Calculated properties

[LDA] orthorhombic La2Fe3MoC4 (space group C222, no. 21) (remark: doubtful: it includes the strain energy of another functional's geometry): energy of mixing from LaFe2C2 and LaMo2C2 in the I4/mmm structure = 68.84 meV/atom